zinc germanium arsenide (110) on top of gallium arsenide (110); r2SCAN+rVV10 (remark: not checked against measurements); barrier height for holes going from ZnGeAs₂ to GaAs: 0.12 eV; barrier height for electrons going from GaAs to ZnGeAs₂: -0.21 eV
Fd-3m TiW(110) [bcc (110)] on F-43m SiGe(110); r2SCAN+rVV10 with HSE06 band edges (remark: this method failed a lab check: a barrier's change between two metals on one substrate); barrier height Φ_Bn: 0.70 eV; barrier height Φ_Bp: 0.31 eV
calcium zirconate (001)/yttrium platinum antimonide (110); r2SCAN+rVV10; work of separation: 1.11 J m-2; minimum distance across the interface d_min: 2.13 Å; interfacial dipole energy: -0.68 eV
gallium nitride/a-Nb₀.₉Hf₀.₁O₂.₄₅ interface; dielectric-dependent PBE0 (remark: a learned potential made the glass); calculated energy gap of the insulator: 5.351 eV
hydrogen in an interstitial site at the Si(110)/SiO₂ interface, graded-interface model, 1.59 x 10^14 cm^-2; DFT-r2SCAN (remark: another sort of site lies lower; energies inside the oxide are probably several eV too high; an idealized interface; this method failed its lab check); E_rel of an interstitial in bulk Si vs. the main interface site: 0.70 eV; relative defect energy of X_O in the interface, referred to the main interface site: -0.54 eV; energy change on moving from the main interface site to an interstitial site in the interface: 0.00 eV; energy at the O site in bulk SiO₂ relative to the main interface site: 1.29 eV; interstitial site energy in the bulk-like region of SiO₂, referenced to the main interfacial site: 1.33 eV
Al0.8125Ga0.1875Sb/In0.0625Al0.9375Sb on InAs(110); HSE06 + spin-orbit coupling; barrier height for electrons going from Al₀.₈₁₂₅Ga₀.₁₈₇₅Sb to In₀.₀₆₂₅Al₀.₉₃₇₅Sb: -0.063 eV; barrier height for holes going from Al₀.₈₁₂₅Ga₀.₁₈₇₅Sb to In₀.₀₆₂₅Al₀.₉₃₇₅Sb: 0.020 eV; calculated band gap E_g of Al₀.₈₁₂₅Ga₀.₁₈₇₅Sb: 1.306 eV; calculated band gap E_g of In₀.₀₆₂₅Al₀.₉₃₇₅Sb: 1.264 eV
tantalum nitride (10-10) [P-62m] on InGa₃N₄ (010) [wurtzite (11-20)]; r2SCAN+rVV10 with HSE06 band edges (remark: this method failed a lab check: a barrier's change between two metals on one substrate); barrier height Φ_Bn: 0.01 eV; barrier height Φ_Bp: 2.18 eV
largely disordered Ni₃Hf gate electrode on a-HfO₂, interfacial oxygen 4.5 nm⁻²; DFT-r2SCAN (remark: a learned potential made the glass); work function Φ of the detached electrode: 4.447 eV